{"compound": "ordered RhIn₀.₁₂₅Ga₀.₁₂₅Al₀.₇₅", "space_group": "I4/mmm, no. 139", "method": "PET-MAD-S 1.6 (machine-learned potential)", "transverse speed of sound in a polycrystal [km/s]": 3.241, "elastic Debye temperature [K]": 449.1}
{"compound": "Ta2V2Cr7WMo4", "space_group": "I-42m", "method": "MACE-MPA-0 (machine-learned potential)", "transverse speed of sound in a polycrystal [km/s]": 3.014, "elastic Debye temperature [K]": 416.7}
{"compound": "ordered LaScHf₀.₅Zr₀.₅Pt₂", "space_group": "C222, no. 21", "method": "DFT-r2SCAN", "transverse speed of sound in a polycrystal [km/s]": 1.649, "elastic Debye temperature [K]": 195.0}
{"compound": "Ir₃Fe₃Ni", "space_group": "Cmcm, no. 63", "method": "PET-OMat-S (machine-learned potential)", "remark": "not the ground state", "transverse speed of sound in a polycrystal [km/s]": 2.509, "elastic Debye temperature [K]": 353.7}